DFT results

| formula | symmetry | system | method | hole deformation potential Ξ_h [eV] | ε_∞ (AMSET input) | relative permittivity ε_r (static, AMSET input) | effective polar phonon frequency in energy units [meV] | longitudinal elastic modulus (AMSET input) [GPa] |
|---|---|---|---|---|---|---|---|---|
| tetragonal CuLaOS | No. 129 | temperature: 300, carriers: holes, doping: 19 | r2SCAN | 2.1 | 6.7 | 20.8 | 39 | 148 |